{"compound": "CaINSr", "space_group": "R-3m", "method": "GGA-PBEsol", "static εr": 15.5}
{"compound": "AcScSeO6", "space_group": "P312", "system": "on the lattice of AcScTeO6", "method": "r²SCAN+D3(BJ)", "static εr": 17.1}
{"compound": "AlNaS2", "space_group": "R3m", "method": "GGA-PBEsol", "static εr": 11.7}
{"compound": "baddeleyite-type NNbO", "system": "(010) in-plane biaxial strain of +1.5%, no out-of-plane cell relaxation", "method": "r2SCAN meta-GGA", "static εr": 30.6}
{"compound": "S4SeTeZn6", "space_group": "Cm", "method": "GGA-PBEsol", "static εr": 9.7}
{"compound": "AgI6LiPb2", "space_group": "R3", "method": "GGA-PBEsol", "static εr": 18.3}
{"compound": "HfLi2Rb2Se4", "space_group": "C222", "method": "r2SCAN meta-GGA", "static εr": 8.7}
{"compound": "CsNa2NbO4", "space_group": "I-42m", "system": "fixed Na2TlNbO4 cell", "method": "r2SCAN meta-GGA", "static εr": 6.0}
{"compound": "AlS4TlZn", "space_group": "I-4", "method": "GGA-PBEsol", "remark": "doubtful", "static εr": 11.4}
{"compound": "CaFH2Rb", "space_group": "P4/mmm", "system": "uniaxial [100] strain of -0.8%", "method": "r2SCAN meta-GGA", "static εr": 10.3}
{"compound": "S4SnZn2", "space_group": "I-4", "system": "fixed Zn2SnSe4 cell", "method": "GGA-PBEsol", "remark": "doubtful", "static εr": 10.3}
{"compound": "CaS3Sn", "space_group": "Pnma", "method": "r2SCAN meta-GGA", "remark": "doubtful", "static εr": 28.7}
{"compound": "ordered KIn0.5Ga0.5H2", "space_group": "Amm2", "method": "GGA-PBEsol", "remark": "doubtful", "static εr": 9.9}
{"compound": "B4P2AsSb", "space_group": "Amm2", "method": "GGA-PBEsol", "remark": "doubtful", "static εr": 10.7}
{"compound": "GeO4Ti", "space_group": "I-4m2", "method": "SG4", "static εr": 17.1}
{"compound": "ordered Sc0.5In0.25Al0.25N", "space_group": "R-3m", "method": "GGA-PBEsol", "static εr": 36.5}